First-principles data

CeLi2Br6 (P-31c)
functional: r2SCAN+rVV10
Ce 5d electron count per atom (filled states): 2.0
Ce 4f electron count per atom (filled states): 1.0
occupied Ce 4f band centre relative to the VBM: -0.54 eV
Br 4p electron count per atom (filled states): 5.4
occupied Br 4p band centre relative to the VBM: -1.10 eV

Cu11Y3 (Immm)
functional: r²SCAN
Y 4d electron count per atom (filled states): 2.3
normalized first moment of the occupied Y 4d projected density of states about E_F: -2.65 eV
Cu 3d electron count per atom (filled states): 9.7
normalized first moment of the occupied Cu 3d projected density of states about E_F: -3.18 eV

Ni6RhZn (Fmmm)
functional: r²SCAN
Ni 3d electron count per atom (filled states): 8.8
normalized first moment of the occupied Ni 3d projected density of states about E_F: -2.17 eV
Rh 4d electron count per atom (filled states): 8.5
normalized first moment of the occupied Rh 4d projected density of states about E_F: -3.03 eV
Zn 3d electron count per atom (filled states): 10
normalized first moment of the occupied Zn 3d projected density of states about E_F: -7.37 eV

CaLa2Ni3Pt6 (R-3m)
functional: r²SCAN
La 5d electron count per atom (filled states): 2.3
normalized first moment of the occupied La 5d projected density of states about E_F: -3.24 eV
La 4f electron count per atom (filled states): 0.2
normalized first moment of the occupied La 4f projected density of states about E_F: -2.41 eV
Ni 3d electron count per atom (filled states): 8.9
normalized first moment of the occupied Ni 3d projected density of states about E_F: -1.55 eV

caesium hexafluorobromate (CsBrF6) (R-3)
functional: r²SCAN
Cs 5p electron count per atom (filled states): 6.0
occupied Cs 5p band centre relative to the VBM: -4.70 eV
Br 4p electron count per atom (filled states): 2.2
occupied Br 4p band centre relative to the VBM: -7.05 eV
F 2p electron count per atom (filled states): 5.4
occupied F 2p band centre relative to the VBM: -2.60 eV

triarsenic acid (H5As3O10) (P-1)
functional: r2SCAN+rVV10
H 1s electron count per atom (filled states): 0.3
occupied H 1s band centre relative to the VBM: -6.30 eV
As 4s electron count per atom (filled states): 0.6
occupied As 4s band centre relative to the VBM: -9.41 eV
As 4p electron count per atom (filled states): 1.2
occupied As 4p band centre relative to the VBM: -5.24 eV

ZnNiCrO9P2 (Pnma)
functional: r2SCAN+U
Zn 3d electron count per atom (filled states): 10
occupied Zn 3d band centre relative to the VBM: -5.53 eV
Ni 3d electron count per atom (filled states): 8.2
occupied Ni 3d band centre relative to the VBM: -2.65 eV
Cr 3d electron count per atom (filled states): 4.0
occupied Cr 3d band centre relative to the VBM: -3.26 eV

Zn4Ca3Si4 (Immm)
functional: r²SCAN
Zn 3d electron count per atom (filled states): 9.9
normalized first moment of the occupied Zn 3d projected density of states about E_F: -7.89 eV
Si 3p electron count per atom (filled states): 4.0
normalized first moment of the occupied Si 3p projected density of states about E_F: -2.93 eV

Ga2FeTi (P4/mmm)
functional: r²SCAN
Ga 4p electron count per atom (filled states): 2.4
normalized first moment of the occupied Ga 4p projected density of states about E_F: -3.51 eV

U2AcK3O9 (P-3m1)
functional: r²SCAN
K 3p electron count per atom (filled states): 6.0
occupied K 3p band centre relative to the VBM: -12.43 eV
Ac 6d electron count per atom (filled states): 1.1
occupied Ac 6d band centre relative to the VBM: -2.34 eV
Ac 5f electron count per atom (filled states): 0.5
occupied Ac 5f band centre relative to the VBM: -1.71 eV

InAg2BaTe4 (I-42m)
functional: r2SCAN+rVV10
Ag 4d electron count per atom (filled states): 9.8
normalized first moment of the occupied Ag 4d projected density of states about E_F: -4.23 eV
Ba 5p electron count per atom (filled states): 6.0
normalized first moment of the occupied Ba 5p projected density of states about E_F: -13.22 eV
In 5s electron count per atom (filled states): 1.1
normalized first moment of the occupied In 5s projected density of states about E_F: -6.10 eV

YPd3As2 (C2/m)
functional: r²SCAN
Y 4d electron count per atom (filled states): 2.0
normalized first moment of the occupied Y 4d projected density of states about E_F: -3.00 eV
Pd 4d electron count per atom (filled states): 9.2
normalized first moment of the occupied Pd 4d projected density of states about E_F: -3.54 eV
As 4s electron count per atom (filled states): 1.6
normalized first moment of the occupied As 4s projected density of states about E_F: -12.12 eV

Al3IrNi2Zr3 (P-62m)
functional: r²SCAN
Zr 4d electron count per atom (filled states): 3.0
normalized first moment of the occupied Zr 4d projected density of states about E_F: -2.26 eV
Ni 3d electron count per atom (filled states): 8.8
normalized first moment of the occupied Ni 3d projected density of states about E_F: -2.27 eV
Ir 5d electron count per atom (filled states): 8.1
normalized first moment of the occupied Ir 5d projected density of states about E_F: -3.27 eV

Sc6SbAs2Te3 (C2/m)
functional: r²SCAN
Te 5p electron count per atom (filled states): 4.7
normalized first moment of the occupied Te 5p projected density of states about E_F: -4.02 eV

SnZn5Ti2 (Pbam)
functional: r²SCAN
Sn 5p electron count per atom (filled states): 3.6
normalized first moment of the occupied Sn 5p projected density of states about E_F: -3.71 eV

BiY3O6 (R-3)
functional: r²SCAN
Y 4d electron count per atom (filled states): 1.2
occupied Y 4d band centre relative to the VBM: -3.44 eV
Bi 6s electron count per atom (filled states): 1.8
occupied Bi 6s band centre relative to the VBM: -8.11 eV
Bi 6p electron count per atom (filled states): 1.3
occupied Bi 6p band centre relative to the VBM: -4.43 eV